Simulation summary

Crystal	Space group	System	Functional	Ionization potential [eV]
BInP2(11-20) surface	R3m	9.1-Å-thick slab	r2SCAN+SOC	4.87
ordered Hf0.5Zr0.5O2(010) surface	P2_1/m	5.4-Å-thick slab	DFT-PBEsol	5.83
GeSi2	C2/m	(001) surface, 10.1 Å film, hydrogen-capped	DFT-PBE	4.91
Be3O4Zn(010) surface	Amm2	17.0-Å-thick slab	PBE+D3	6.46